According to ωB97X-D3(BJ), the gas-phase reaction MoO2Br2 + HOSiH2OSiH2OH → MoO2(OSiH2OSiH2OH)Br + HBr (second reactant: a molecular model of a pair of neighbouring silanols; surface modeled: silica) (remark: the new group bends back onto the metal, which a surface may not allow) has a reaction entropy at 298 K and 1 bar of -49.1 J/(mol K) and a zero-point contribution to the reaction enthalpy of -9.0 kJ/mol.
According to ωB97X-D3(BJ), the gas-phase reaction WF6 + Si(OH)(CH3)(OSiH3)2 → W(OSi(CH3)(OSiH3)2)F5 + HF (second reactant: a molecular model of a silanol beside a methyl; surface modeled: a low-k organosilicate) has a reaction entropy at 298 K and 1 bar of -29.8 J/(mol K) and a zero-point contribution to the reaction enthalpy of -4.5 kJ/mol.
At the ωB97X-D3(BJ) level, the vapor-phase conversion of Rh(CH₂CHCH₂)₃ and AlCl₃ into Rh(CH₂CHCH₂)₂Cl and Al(CH₂CHCH₂)Cl₂ by exchange of ligands shows a reaction entropy at 298 K and 1 bar of 46.7 J/(mol K) and a zero-point contribution to the reaction enthalpy of -4.7 kJ/mol.
At the ωB97X-D3(BJ) level, the bimolecular gas-phase addition step CH$_3$OH + MoO$_2$I$_2$ → MoO(CH$_3$O)(OH)I$_2$ shows a reaction entropy at 298 K and 1 bar of -165.7 J/(mol K) and a zero-point contribution to the reaction enthalpy of 4.1 kJ/mol.
At the ωB97X-D3(BJ) level, the gas-phase reaction Al(CH3)3 + SiCl(OSiH3)3 → Al(CH3)2Cl + Si(CH3)(OSiH3)3 (second reactant: a molecular model of a chloride; surface modeled: silica) shows a reaction entropy at 298 K and 1 bar of -22.4 J/(mol K) and a zero-point contribution to the reaction enthalpy of 6.0 kJ/mol.
According to ωB97X-D3(BJ), the ligand-exchange pathway from CuCl + SiH(CH$_3$)$_3$ to CuH + SiCl(CH$_3$)$_3$ in the gas phase has a reaction entropy at 298 K and 1 bar of -10.2 J/(mol K) and a zero-point contribution to the reaction enthalpy of -7.9 kJ/mol.
According to ωB97X-D3(BJ), the gas-phase oxidative addition Ir(EtCp) + CH3CH2I → Ir(C2H5)(EtCp)I has a reaction entropy at 298 K and 1 bar of -200.8 J/(mol K) and a zero-point contribution to the reaction enthalpy of 6.8 kJ/mol.
According to ωB97X-D3(BJ), the gas-phase oxidative addition Ir(MeCp) + CH3OH → IrH(CH3O)(MeCp) has a reaction entropy at 298 K and 1 bar of -178.9 J/(mol K) and a zero-point contribution to the reaction enthalpy of 1.9 kJ/mol.
According to ωB97X-D3(BJ), the ligand-exchange pathway from Al(C$_2$H$_5$)$_3$ + BH$_3$ to AlH(C$_2$H$_5$)$_2$ + BH$_2$CH$_2$CH$_3$ in the gas phase has a reaction entropy at 298 K and 1 bar of 37.1 J/(mol K) and a zero-point contribution to the reaction enthalpy of 1.6 kJ/mol.
At the ωB97X-D3(BJ) level, the gas-phase reaction MoO2Br2 + cyclo[NHSiH2NHSiH2] → MoO2(NHSiH2NHSiH2Br)Br (second reactant: a molecular model of a silazane ring of two Si; surface modeled: silicon nitride) (remark: the new group bends back onto the metal, which a surface may not allow; a structure keeps a stray imaginary mode) shows a reaction entropy at 298 K and 1 bar of -167.1 J/(mol K) and a zero-point contribution to the reaction enthalpy of 7.8 kJ/mol.
At the ωB97X-D3(BJ) level, the gas-phase reaction Si(CH3)3(OCH3) + SiF(OSiH3)3 → SiF(CH3)3 + Si(OCH3)(OSiH3)3 (second reactant: a molecular model of a fluoride; surface modeled: silica) shows a reaction entropy at 298 K and 1 bar of 5.2 J/(mol K) and a zero-point contribution to the reaction enthalpy of -0.5 kJ/mol.
At the ωB97X-D3(BJ) level, the gas-phase abstraction Al(CH3CH(CH3)O)(CH3)2 + OH → Al(CH3C(CH3)O)(CH3)2 + H2O shows a reaction entropy at 298 K and 1 bar of 11.2 J/(mol K) and a zero-point contribution to the reaction enthalpy of -3.2 kJ/mol.
At the ωB97X-D3(BJ) level, the bimolecular gas-phase addition step SiH$_2$Cl$_2$ + MoOCl$_4$ → Mo(SiH$_2$ClO)Cl$_5$ shows a reaction entropy at 298 K and 1 bar of -157.6 J/(mol K) and a zero-point contribution to the reaction enthalpy of 3.4 kJ/mol.
At the ωB97X-D3(BJ) level, the gas-phase reaction HfCpCl3 + SiH3NHSiH3 → Hf(N(SiH3)2)CpCl2 + HCl (second reactant: a molecular model of an imide bridge; surface modeled: silicon nitride) shows a reaction entropy at 298 K and 1 bar of -55.8 J/(mol K) and a zero-point contribution to the reaction enthalpy of -8.3 kJ/mol.
According to ωB97X-D3(BJ), the gas-phase protolysis MoCp(CO)2(NO) + HCOOH → Mo(HCOO)(CO)2(NO) + CpH has a reaction entropy at 298 K and 1 bar of 9.6 J/(mol K) and a zero-point contribution to the reaction enthalpy of -4.6 kJ/mol.
At the ωB97X-D3(BJ) level, the gas-phase oxidative addition RhCp(CO) + SiH2Cl2 → RhH(SiHCl2)Cp(CO) shows a reaction entropy at 298 K and 1 bar of -183.1 J/(mol K) and a zero-point contribution to the reaction enthalpy of 8.7 kJ/mol.
According to ωB97X-D3(BJ), the gas-phase proton-transfer reaction Al(CH$_3$)$_2$Cl + HCOOH → Al(HCOO)(CH$_3$)$_2$ + HCl has a reaction entropy at 298 K and 1 bar of -41.3 J/(mol K) and a zero-point contribution to the reaction enthalpy of -9.2 kJ/mol.